Calculated properties

formula & case & functional & remark & result \\
\hline
HCOO adsorbed on Ru(10-15) precovered with 1.8 (EtCp) per nm² & 1.69 nm² cell & rev-vdW-DF2 & this method missed its lab check on clean surfaces & E_f [H2O(g)/CH4(g)/H2(g) reference] -0.07 eV \\
amorphous Ga-Zn oxide (Ga:Zn = 1:2) & O atom (bonded to 1 Ga and 2 Zn at 1.85 to 1.93 Å), defect-free, quenched sample 7 & HSE06 on r2SCAN geometries & such values missed their lab check; a learned potential made the glass & ¹⁷O quadrupolar coupling constant C_Q 4.93 MHz \\
amorphous indium gallium zinc oxide with an atomic ratio of In:Ga:Zn = 1:4:1 & O atom (bonded to 1 In and 2 Ga; 3.34 Å from the defect) at interstitial H (charge -1; as a hydroxyl; nearest metals Ga at 2.5 Å, In at 2.7 Å, In at 2.8 Å, In at 3.2 Å and Ga at 3.2 Å) & DFT-r2SCAN & not checked against measurements; a learned potential made the glass; metals trap two of the electrons, and in HSE06 such forms are almost never as stable as charge +1; without the cell's charged background, about 0.2 eV higher per unit of positive charge; with the core hole its sign may differ & initial-state chemical shift of the O 1s binding energy from its mean in the defect-free film -0.56 eV; initial-state ΔBE(O 1s) vs. the same atom without the defect -0.14 eV \\
reaction Ru(tmm)(CO)3* → Ru(CH2C(CH)CH2)(CO)3* + H* on Al-terminated RuAl(100) precovered with 5.0 C2H5 per nm² & 1.61 nm² cell, tmm: trimethylenemethane & optB88-vdW//rev-vdW-DF2 & the same calculation in rev-vdW-DF2 missed its lab check on clean surfaces' barriers; it binds differently on the clean surface & E_TS(covered) − E_TS(clean), both relative to the gas phase 2.33 eV \\